Calculated properties

- Rh self-diffusion along the coincidence interface of Rh(111) with Ti(0001), matched at 16:13 surface cells, rotated by 13.9°, Ti strained by 1.6% and 1.6%: r2SCAN meta-GGA (remark: this method missed its lab check; an idealized interface; metastable, as the host can rebuild around the defect; a lower path may exist) activation energy for Rh vacancy migration along [-101] 1.72 eV, activation energy for Rh vacancy migration along [1-21] 1.72 eV
- SiO2 (amorphous), one N2 molecule, at the bottleneck of one simulation cell, within a ring of 7 Si and 7 O, centered 2.23 Å from the nearest atom of the unperturbed glass, shortest contact N···O 2.54 Å: PBE0-D3(BJ) on r2SCAN+rVV10 geometries (remark: not checked against measurements; a learned potential made the glass) gas permeation barrier, taken as the maximum insertion energy along the easiest path through the glass with respect to the free gas 0.86 eV, Ea for diffusion (highest transition state on the easiest route through the glass vs. the most stable site) 1.09 eV
- H3O⁺-assisted cleavage of the W–O bond by HF in water for the WO2(OH)-OWO2OH cluster model of WO3, 3 more waters included explicitly, 1 mol dm⁻³ etchant with its components already associated, metal first takes up the new ligand: ωB97M-V/C-PCM//B3LYP-D4 (remark: this method missed its lab check; the metal has fewer neighbors than in many solids, so may react far more easily than its film; the metal may hold too few waters; ωB97M-V's barriers on metals are below measured ones; forms with a further bridge, which can be much lower, were left out) Δ‡G at 25 °C (greatest increase from the reactants or any preceding local minimum) 55.0 kJ mol⁻¹, log10 of the Eyring rate constant per bond (s⁻¹) at 25 °C and 1 M preassociated etchant 3.2
- MgSiO3 (amorphous), reaction Si-O + HF → Si-F + H-O of one molecule with one Si-O bond, at one 1.62 Å bond picked for a low product, with the attacked Si bonded to 4 O, and the leaving O to 1 Si and 2 Mg at angles of 91° and 170° to the bond, before the molecule comes: r2SCAN+rVV10 (remark: a learned potential made the glass) partial charge of the attacked silicon from Bader analysis 3.21 e, net Bader charge on the departing O -1.64 e
- thermal ALD of Al3Ti on Al-terminated Al3Ti(110) using TiBr4, Al(CH3)2Cl and H2 in sequence, doses: 10 Pa for 2 s then 100 Pa for 10 s then 100 Pa for 10 s, with 5 s purges: a mean-field microkinetic model on r2SCAN+rVV10//rev-vdW-DF2 (worse than guessing on published processes) (remark: this model missed its lab check; saturation is unsure, as dense layers rebuild the surface; no growth of Al3Ti, with solid TiC favoured; that may be false, as this functional puts deposition too far uphill; not yet steady) net Al GPC at 100 °C 0.00 atoms/nm², net Ti GPC at 100 °C 0.00 atoms/nm²
- wurtzite Al0.67Sc0.33N with Y on 16.7% of the cation sites, (0001) film at -1% biaxial strain, one quasi-random Al24Sc16Y8N48 cell: r2SCAN+rVV10 mean Born effective charge of Al, ⊥ c 2.68 e, average Born effective charge of Al, ∥ c 2.70 e, mean Born effective charge of Sc, ⊥ c 3.03 e, average Born effective charge of Sc, ∥ c 3.28 e, mean Born effective charge of Y, ⊥ c 3.23 e, average Born effective charge of Y, ∥ c 3.38 e
- reactant complex of the gas-phase abstraction Co(tmeda)Cl2 + H → Co(CH3N(CH2)CH2CH2N(CH3)CH3)Cl2 + H2, triplet; tmeda: tetramethylethylenediamine: ωB97X-D3(BJ) r(C–H) of the scissile bond 1.10 Å, Mayer bond order of the C–H bond broken in the reaction 0.95, internuclear distance R(H–H) of the bond created by the reaction 2.56 Å, H–H Mayer bond order (bond formed in the reaction) 0.00
- bare (100) face of TiN, surface Ti atom (bonded to 5 N, and to N of the adsorbate; 0.1 Å below the adsorbate-free surface's top heavy atom; one of 2 alike) beside reacted NF3 (split into N (on N and Ti) and 3 × F (on Ti)), adsorption density 0.86 nm⁻²: RPBE ΔSCF on r2SCAN+rVV10 geometries (remark: its lab check passed, but had no case like this; its calibration, in a metal, may not carry over; other products may be lower) binding energy of the Ti 2p3/2 photoemission line (zero at the Fermi level, calibrated using one measured line) 454.87 eV
- gaseous AlCl(NH2)2, name: diamidochloroaluminium: ωB97M-V//ωB97X-D3(BJ) N 2p character of the vertically ionized orbital 99 %, root-mean-square radius of the orbital emptied on vertical ionisation 1.9 Å
- hydroxylated rutile SnO2(110), with 4.7 terminal OH and 4.7 bridging OH per nm², Si atom (in C3H9Si; bonded to 3 C, and to O of the surface) of the adsorbed product of the step O-H* + SiMe3(NMe2) → O-SiMe3* + HNMe2, coverage 0.78 per nm²: HSE06 ΔSCF on r2SCAN+rVV10 geometries (remark: not checked against measurements; the product may have lower forms) EB(Si 2p3/2) − EB(Si 2p3/2, Si bonded to N and 3 C in SiMe3(NMe2) gas) -0.34 eV
- hydroxylated (010) β-Ga2O3 (OH coverage: 5.8 nm⁻² terminal, 5.8 nm⁻² bridging), band of the bend of OH bonded to two Ga (the 6th highest in wavenumber of 6 such; 2 modes per cell), 1.4 nm² per periodic cell: DFT (PBEsol) (remark: not checked against measurements) out-of-plane IR intensity per cell 12 km/mol
- clean Cu(111), surface Cu atom (bonded to 9 Cu, and to C of the adsorbate; 0.1 Å above the adsorbate-free surface's top heavy atom; one of 3 alike) beside reacted ZnMe2 (split into CH3Zn (on Cu) and CH3 (on Cu)), adsorption density 1.14 nm⁻²: PBEsol ΔSCF on r2SCAN+rVV10 geometries (remark: its lab check passed, but had no case like this; other products may be lower) binding energy of the Cu 2p3/2 photoemission line (zero at the Fermi level, calibrated using one measured line) 932.65 eV, Cu 2p3/2 binding energy shift relative to the substrate peak -0.16 eV
- Cl on O's site in amorphous Ga-Zn oxide (Ga:Zn = 2:1), at an O site originally bonded to Ga at 1.84 Å, Ga at 1.86 Å, Ga at 1.87 Å, Fermi level at the conduction band minimum, against ½Cl2 and ½O2: HISS (remark: a learned potential made the glass; not checked against measurements; one site in one model; the ion has left its site, so it's more like an interstitial near a neutral vacancy) E^f (q = -1) 2.55 eV
- phosphosilicate glass (PSG) with P:Si = 1:8 (Si32P4O74 model), reaction Si-O + HF → Si-F + H-O of one molecule with one Si-O bond, site selected as typical, Si–O distance 1.61 Å, first shell of 4 O for the attacked Si and 2 Si for the leaving O, Si–O–Si = 162°: transition-state theory on r2SCAN+rVV10 (remark: not checked against measurements; the glass is a bond-switching model; rough, as the saddle's unstable mode wasn't resolved; a higher saddle may lie on the way; no tunnelling or back reaction) log10(A/s⁻¹) at 900 °C (ZPE term included in A) 11.7
- β-Si3N4(0001) slab with coverages of 6.0 nm⁻² for Si-H and 6.0 nm⁻² for NH, reaction N-H* + SiMe3(NMe2) → N-SiMe3* + HNMe2 (SiMe3(NMe2) = (dimethylamino)trimethylsilane), A = 1.50 nm², P = 10 Pa: transition-state theory on r2SCAN+rVV10 (remark: this method missed its lab check on sticking probabilities) log10 of the first-order pre-exponential factor for reaction of the adsorbed species in s⁻¹ at 250 °C 8.7, log10 of the rate constant from the adsorbed state in s⁻¹ at 250 °C -12.0
- dissociative ionization of gas-phase CF3Br by electron impact to give CF3⁺ + Br + 2e⁻: ωB97M-V//ωB97X-D3(BJ) reaction threshold energy from thermochemistry at 0 K 11.89 eV
- charge-compensated La/Ge co-doped polar orthorhombic Hf0.5Zr0.5O2 (Pca2_1) with La on 6.25% and Ge on 3.12% of cation sites and vacancies on 1.56% of O sites, no applied stress, random alloy modelled by one Zr15Hf14La2GeO63 SQS, single-domain, axis convention: 1 the longest axis, 3 parallel to P on the fluorite-referenced branch: r2SCAN+rVV10 (remark: not checked against measurements) elastic constant C11 328 GPa, elastic constant C22 369 GPa, elastic constant C33 368 GPa, elastic constant C23 130 GPa, elastic constant C13 114 GPa, elastic constant C12 135 GPa
- vacancy-compensated Ga-doped ZrO2 (monoclinic, P21/c) with 12.5% Ga on cation sites and 3.12% vacancies on O sites, film constrained in plane to the (001) net of the polar phase, biaxially strained by -2%, own lowest-energy orientation, alloy modeled by one Zr28Ga4O62 SQS: r2SCAN+rVV10 (remark: not checked against measurements) computed band gap Eg (counting any defect levels) 4.20 eV
- removal of one hydrogen atom from an isolated CF3OH molecule to leave CF3O, parent molecule: trifluoromethanol: r2SCAN-D4//ωB97X-D3(BJ) (remark: not checked against measurements) bond dissociation energy (BDE) at 0 K 4.81 eV
- dimerized Si(100)-(2×1) slab with one Si–NH2 and one Si–H bond per dimer (all Si–NH2 on the same side of the row), band of the bend of SiH bonded to three Si (2 modes per cell) at the reacting site before the step N-H* + SiMe3(NMe2) → N-SiMe3* + HNMe2, 1.2 nm² per periodic cell: r2SCAN+rVV10 lowest harmonic frequency in the band 608 cm⁻¹, harmonic vibrational frequency of the band's highest mode 624 cm⁻¹
- Sn–O bond-breaking reaction of NH3 with the Sn(CH3)(OH)2-OSn(OH)2CH3 cluster (Sn-oxo photoresist model) in water, 3 added explicit waters, c(etchant) = 1 mol/L, via initial addition of the new group to the metal: ωB97M-V/C-PCM//B3LYP-D4 (remark: this method missed its lab check; includes the metal's uptake of water; the metal may hold too few waters; forms with a further bridge, which can be much lower, were left out) ΔG of the product complex vs. separated reactants (25 °C) -15.0 kJ mol⁻¹
- gaseous Mg(NCO)2, name: bis(isocyanato)magnesium: ωB97M-V//ωB97X-D3(BJ) N 2p character of the vertically ionized orbital 60 %, O 2p character of the vertically ionized orbital 36 %, root-mean-square radius of the orbital emptied on vertical ionisation 3.1 Å
- amorphous Si3N4 with 4.3 NH2 and 4.3 NH per nm² versus amorphous SiO2 with 4.1 OH per nm², initial uptake of HfCl4 after the inhibitor trimethoxy(propyl)silane (100 Pa; a layer with a one-molecule gap in each cell wherever it stays), precursor at 10 Pa: transition-state theory on optB88-vdW//r2SCAN+rVV10 (no better than guessing on published processes) (remark: r2SCAN+rVV10 missed its lab check on sticking probabilities; first steps on ideal surfaces, not a film's selectivity; one patch of a glass that a learned potential made; the slab has a lower form; this approach missed its lab check on selectivity; uptake on Si3N4 may be too high) log10 of the relative uptake rate, Si3N4 vs. SiO2, at 150 °C 0.0, log10 of the relative uptake rate, Si3N4 vs. SiO2, at 250 °C 0.0, log10 of the relative uptake rate, Si3N4 vs. SiO2, at 350 °C 0.0
- monoclinic HfO2 in No. 14, interstitial iridium atom (Ir(i)), spin state with total moment 0 μB for defect charge +1 and 1 μB for defect charge 0: HISS (remark: one charge is never the lowest (negative U); the host also self-traps holes; such values missed their lab check) vertical emission energy for radiative hole capture at charge state 0 3.70 eV, vertical photoionization energy for hole emission from charge state +1 6.53 eV
- gaseous CoF2, name: cobalt difluoride: B2GP-PLYP-D3(BJ)//ωB97X-D3(BJ) (remark: not checked against measurements; spin-contaminated) vertical electron affinity (VEA) 1.63 eV, electron affinity E(optimized neutral) − E(optimized anion) 1.67 eV, vertical photodetachment energy of the anion 1.77 eV
- TlMo3Te3 in No. 176, r2SCAN-relaxed structure: HSE06 hybrid DFT (remark: without dispersion, so weakly bound layers or chains may lie too far apart; its Fermi surface is small, so slight doping could change this greatly; this method found a gap on its coarse mesh, which may be false) Sharvin conductance per unit area through the (0001) plane 0.0950 ×10¹⁵ S/m², Sharvin conductance per unit area through the (10-10) plane 0.00464 ×10¹⁵ S/m², Sharvin conductance per unit area through the (11-20) plane 0.00473 ×10¹⁵ S/m², Sharvin conductance per unit area through the (10-11) plane 0.0834 ×10¹⁵ S/m²
- a-SiCN:H with 39 at.% H (modeled as Si36N22C28H54), reaction Si-CH3 + HBr → Si-Br + CH4 of one molecule with one Si-CH3 bond, after the molecule has cleaved one typical 1.86 Å bond between the attacked Si center with 2 N and 2 C ligands and a leaving C connected to 3 H and 1 Si at 110, 110 and 113 degrees to that bond: r2SCAN+rVV10 (remark: the glass is a bond-switching model) Si(attacked)–Br(molecule) distance 2.26 Å
- amorphous In-Ga-Zn oxide (In:Ga:Zn = 5:1:6), O atom (bonded to 1 In, 1 Ga and 2 Zn; 3.29 Å from the defect) at an O vacancy (charge +2; the missing O was bonded to 1 In, 1 Ga and 2 Zn; nearest metals In at 2.2 Å, Zn at 2.6 Å, Zn at 2.8 Å, Ga at 2.9 Å and Zn at 3.0 Å): r2SCAN meta-GGA (remark: such values missed their lab check; a learned potential made the glass; the structure isn't a minimum in HSE06; the sign means little, as η is near 1) C_Q (e²qQ/h) of ¹⁷O 3.23 MHz, ηQ 0.91
- aqueous-phase scission of the Si-O linkage by HF with H3O⁺ in the Si(CH3)(OH)2-OSi(OH)3 cluster representing a low-κ organosilicate dielectric, explicit solvation by 3 extra waters, 1 molar etchant in preassociated form, associative channel: ωB97M-V/SMD//B3LYP-D4 (remark: this method missed its lab check) third-intermediate (adduct) electronic energy relative to the reactants at infinite separation -38.2 kJ mol⁻¹, electronic energy of the fourth saddle point (Si–O dissociation step) relative to the separated-reactant asymptote -38.3 kJ mol⁻¹, product complex (PC) electronic energy relative to infinitely separated reactants -74.9 kJ mol⁻¹
- free pair of neutral niobium and rhenium atoms, lowest state found, impact parameter b = 0, vs. Ecm: scalar-relativistic r2SCAN (remark: not checked against measurements) distance of closest approach at 300 eV 0.939 Å, distance of closest approach at 1000 eV 0.710 Å, distance of closest approach at 3000 eV 0.523 Å
- a-InGaZnO4, Zn atom (bonded to 4 O; 3.64 Å from the defect) at interstitial H (charge -1; as a hydroxyl; nearest metals In at 2.5 Å, Ga at 2.6 Å, Ga at 2.7 Å, In at 2.8 Å and Ga at 2.9 Å): r2SCAN meta-GGA (remark: not checked against measurements; a learned potential made the glass; metals trap two of the electrons, and in HSE06 such forms are almost never as stable as charge +1; without the cell's charged background, about 0.2 eV higher per unit of positive charge; with the core hole its sign may differ) initial-state Zn 1s core-level shift (CLS) from the mean Zn binding energy in the defect-free film -0.27 eV, Zn 1s binding energy shift without final-state effects, relative to the same atom in the absence of the defect -0.06 eV
- clean W(110), reaction [S]* + Hf(OtBu)4 → OtBu* + [S]Hf(OtBu)3* (Hf(OtBu)4 = tetrakis(tert-butoxo)hafnium) at a full inhibitor layer of butanethiol (bound by BuSH → C4H9* + S* + ½ H2; 2.7 per nm²), in-plane cell area 1.48 nm²: r2SCAN+rVV10 transition-state Hf–S distance (reacting atoms) 2.82 Å, transition-state Hf–O distance (reacting atoms) 2.72 Å, transition-state O–W distance (reacting atoms) 2.18 Å